{"formula": "Zr4C2BiP", "sg": "P-6m2", "xc": "r²SCAN", "electric field gradient V_zz at P [×10²¹ V/m²]": -0.81, "electric field gradient asymmetry η at the phosphorus nucleus": 0.00}
{"formula": "europium tin fluoride EuSnF7", "sg": "P2_1/c", "xc": "r²SCAN", "electric field gradient V_zz at Sn [×10²¹ V/m²]": -1.24, "electric field gradient asymmetry η at the tin nucleus": 0.22}
{"formula": "Pd2PtCd intermetallic", "sg": "Cmmm", "xc": "r²SCAN", "electric field gradient V_zz at Pd [×10²¹ V/m²]": 3.66, "electric field gradient asymmetry η at the palladium nucleus": 0.72, "Pd quadrupolar coupling constant C_Q (absolute value) [MHz]": 58.4, "highest Pd NQR frequency [MHz]": 16.2, "electric field gradient V_zz at Cd [×10²¹ V/m²]": 4.12, "electric field gradient asymmetry η at the cadmium nucleus": 0.05}
{"formula": "YNbNi intermetallic", "sg": "Pmmn", "xc": "r²SCAN", "electric field gradient V_zz at Ni [×10²¹ V/m²]": 4.87, "electric field gradient asymmetry η at the nickel nucleus": 0.03, "Ni quadrupolar coupling constant C_Q (absolute value) [MHz]": 19.1, "highest Ni NQR frequency [MHz]": 9.53}
{"formula": "Ag4Zn intermetallic", "sg": "R-3m", "xc": "r²SCAN", "electric field gradient V_zz at Zn [×10²¹ V/m²]": -2.31, "electric field gradient asymmetry η at the zinc nucleus": 0.00, "Zn quadrupolar coupling constant C_Q (absolute value) [MHz]": 6.80, "highest Zn NQR frequency [MHz]": 2.04}
{"formula": "Sr3Zn2Al2 intermetallic", "sg": "Pbcm", "xc": "r²SCAN", "electric field gradient V_zz at Zn [×10²¹ V/m²]": 5.40, "electric field gradient asymmetry η at the zinc nucleus": 0.31, "Zn quadrupolar coupling constant C_Q (absolute value) [MHz]": 15.9, "highest Zn NQR frequency [MHz]": 4.70}
{"formula": "yttrium zirconium selenide Y2ZrSe5", "sg": "Pnma", "xc": "r²SCAN", "electric field gradient V_zz at Y [×10²¹ V/m²]": 3.17, "electric field gradient asymmetry η at the yttrium nucleus": 0.93, "electric field gradient V_zz at Zr [×10²¹ V/m²]": 3.82, "electric field gradient asymmetry η at the zirconium nucleus": 0.71, "Zr quadrupolar coupling constant C_Q (absolute value) [MHz]": 16.2, "highest Zr NQR frequency [MHz]": 4.50}
{"formula": "cadmium zinc oxide CdZn3O4", "sg": "Pmn2_1", "xc": "r²SCAN", "electric field gradient V_zz at Cd [×10²¹ V/m²]": 2.04, "electric field gradient asymmetry η at the cadmium nucleus": 0.26}
{"formula": "ZrCuInGa intermetallic", "sg": "Pmmm", "xc": "r²SCAN", "electric field gradient V_zz at Ga [×10²¹ V/m²]": 10.3, "electric field gradient asymmetry η at the gallium nucleus": 0.26, "Ga quadrupolar coupling constant C_Q (absolute value) [MHz]": 42.4, "highest Ga NQR frequency [MHz]": 21.4}
{"formula": "SrCo2P2N", "sg": "I4/mmm", "xc": "r²SCAN", "electric field gradient V_zz at Sr [×10²¹ V/m²]": 0.44, "electric field gradient asymmetry η at the strontium nucleus": 0.00, "Sr quadrupolar coupling constant C_Q (absolute value) [MHz]": 3.25, "highest Sr NQR frequency [MHz]": 0.542, "electric field gradient V_zz at Co [×10²¹ V/m²]": -4.39, "electric field gradient asymmetry η at the cobalt nucleus": 0.00}
{"formula": "stannic sulfite", "sg": "P2_1/c", "xc": "r²SCAN", "electric field gradient V_zz at Sn [×10²¹ V/m²]": 2.60, "electric field gradient asymmetry η at the tin nucleus": 0.84, "electric field gradient V_zz at S [×10²¹ V/m²]": -22.2, "electric field gradient asymmetry η at the sulfur nucleus": 0.08, "S quadrupolar coupling constant C_Q (absolute value) [MHz]": 37.3, "highest S NQR frequency [MHz]": 18.7}
{"formula": "SrCaSi4", "sg": "I-4m2", "xc": "r²SCAN", "electric field gradient V_zz at Sr [×10²¹ V/m²]": -0.63, "electric field gradient asymmetry η at the strontium nucleus": 0.00, "Sr quadrupolar coupling constant C_Q (absolute value) [MHz]": 4.65, "highest Sr NQR frequency [MHz]": 0.775, "electric field gradient V_zz at Ca [×10²¹ V/m²]": -0.47, "electric field gradient asymmetry η at the calcium nucleus": 0.00}
{"formula": "Rb3VO2S2", "sg": "Fmm2", "xc": "r²SCAN+rVV10", "electric field gradient V_zz at V [×10²¹ V/m²]": -3.05, "electric field gradient asymmetry η at the vanadium nucleus": 0.70, "V quadrupolar coupling constant C_Q (absolute value) [MHz]": 3.84, "highest V NQR frequency [MHz]": 0.779, "electric field gradient V_zz at O [×10²¹ V/m²]": -1.97, "electric field gradient asymmetry η at the oxygen nucleus": 0.58}
{"formula": "NiRhPdSn intermetallic", "sg": "I-4m2", "xc": "r²SCAN", "electric field gradient V_zz at Pd [×10²¹ V/m²]": 6.16, "electric field gradient asymmetry η at the palladium nucleus": 0.00, "Pd quadrupolar coupling constant C_Q (absolute value) [MHz]": 98.3, "highest Pd NQR frequency [MHz]": 29.5, "electric field gradient V_zz at Sn [×10²¹ V/m²]": -4.28, "electric field gradient asymmetry η at the tin nucleus": 0.19}
{"formula": "CaRhBi2 intermetallic", "sg": "Cmcm", "xc": "r²SCAN+rVV10", "electric field gradient V_zz at Bi [×10²¹ V/m²]": 44.7, "electric field gradient asymmetry η at the bismuth nucleus": 0.10, "Bi quadrupolar coupling constant C_Q (absolute value) [MHz]": 456, "highest Bi NQR frequency [MHz]": 76.0}
{"formula": "CuPdTeO6", "sg": "C2/c", "xc": "r²SCAN+U", "electric field gradient V_zz at Cu [×10²¹ V/m²]": 23.9, "electric field gradient asymmetry η at the copper nucleus": 0.39, "Cu quadrupolar coupling constant C_Q (absolute value) [MHz]": 127, "highest Cu NQR frequency [MHz]": 65.2, "electric field gradient V_zz at Te [×10²¹ V/m²]": -6.49, "electric field gradient asymmetry η at the tellurium nucleus": 0.94}
{"formula": "potassium cerium indium bromide KCeIn2Br6", "sg": "R3", "xc": "r²SCAN+U", "electric field gradient V_zz at K [×10²¹ V/m²]": 0.73, "electric field gradient asymmetry η at the potassium nucleus": 0.00, "K quadrupolar coupling constant C_Q (absolute value) [MHz]": 1.06, "highest K NQR frequency [MHz]": 0.530}
{"formula": "rubidium potassium mercury oxide Rb2K6Hg3O", "sg": "C2/m", "xc": "r²SCAN", "electric field gradient V_zz at Rb [×10²¹ V/m²]": 1.73, "electric field gradient asymmetry η at the rubidium nucleus": 0.46, "Rb quadrupolar coupling constant C_Q (absolute value) [MHz]": 5.60, "highest Rb NQR frequency [MHz]": 2.90, "electric field gradient V_zz at O [×10²¹ V/m²]": -0.14, "electric field gradient asymmetry η at the oxygen nucleus": 0.65}
{"formula": "CsMgPO4", "sg": "Pnma", "xc": "r²SCAN", "electric field gradient V_zz at Cs [×10²¹ V/m²]": 2.46, "electric field gradient asymmetry η at the cesium nucleus": 0.26, "Cs quadrupolar coupling constant C_Q (absolute value) [MHz]": 0.204, "highest Cs NQR frequency [MHz]": 0.044, "electric field gradient V_zz at Mg [×10²¹ V/m²]": -0.41, "electric field gradient asymmetry η at the magnesium nucleus": 0.63}
{"formula": "YAg4Zn intermetallic", "sg": "C2/m", "xc": "r²SCAN", "electric field gradient V_zz at Y [×10²¹ V/m²]": 3.90, "electric field gradient asymmetry η at the yttrium nucleus": 0.15, "electric field gradient V_zz at Zn [×10²¹ V/m²]": -1.76, "electric field gradient asymmetry η at the zinc nucleus": 0.58, "Zn quadrupolar coupling constant C_Q (absolute value) [MHz]": 5.20, "highest Zn NQR frequency [MHz]": 1.47}
{"formula": "Tl3YPu2Te6", "sg": "C2/m", "xc": "r²SCAN+rVV10", "electric field gradient V_zz at Y [×10²¹ V/m²]": 0.30, "electric field gradient asymmetry η at the yttrium nucleus": 0.54}
{"formula": "barium metaantimonate", "sg": "P-31m", "xc": "r²SCAN", "electric field gradient V_zz at Ba [×10²¹ V/m²]": -10.8, "electric field gradient asymmetry η at the barium nucleus": 0.00, "Ba quadrupolar coupling constant C_Q (absolute value) [MHz]": 61.4, "highest Ba NQR frequency [MHz]": 30.7, "electric field gradient V_zz at Sb [×10²¹ V/m²]": 3.18, "electric field gradient asymmetry η at the antimony nucleus": 0.00}
{"formula": "nickel rhodium selenide NiRh5Se8", "sg": "F-43m", "xc": "r²SCAN", "electric field gradient V_zz at Ni [×10²¹ V/m²]": 0.00}
{"formula": "lanthanum silver manganese oxide La7AgMn8O24", "sg": "Pm-3m", "xc": "r²SCAN+U", "electric field gradient V_zz at Ag [×10²¹ V/m²]": 0.00, "electric field gradient V_zz at Mn [×10²¹ V/m²]": 0.44, "electric field gradient asymmetry η at the manganese nucleus": 0.00, "Mn quadrupolar coupling constant C_Q (absolute value) [MHz]": 3.53, "highest Mn NQR frequency [MHz]": 1.06}